Calculated properties

Formula & Symmetry & Case & Theory & Result \\
\hline
O4TiV2(1-11) slab & P-1 & - & r²SCAN+U+rVV10 & surface energy 1.3 J m-2 \\
In16O24F & R-3 & no spin & r²SCAN+rVV10 & formation enthalpy -1.9 eV per atom \\
Al3Co4Fe & Im-3m & - & r2SCAN & shear modulus of elasticity 96 GPa; modulus of elasticity 249 GPa \\
Mn3Ir & P63/mmc & compare: elements & PBEsol & PBEsol equilibrium volume 11.27 A^3/atom; PBEsol formation energy -0.148 eV per atom; largest atomic magnetic moment calculated with the PBEsol functional 0.00 μB \\
Ga4O9Sr3 & P-1 & - & r2SCAN & ε_elec from r2SCAN 3.12 \\
CaHfSb2 & R-3m & - & r2SCAN & calculated Eg 0.0 eV \\
Cu2MgSiSeS3 & Cm & - & r2SCAN & D_calc 3.81 g/cm³; decomposition energy ΔEd (compound minus competing phases) 14 meV atom⁻¹; energy of cohesion 3.98 eV per atom \\
C2O4Sn & C2/c & - & r²SCAN+rVV10 & hole polaron level depth (ε_pol − E_VBM) 1.95 eV; STH binding energy 0.691 eV \\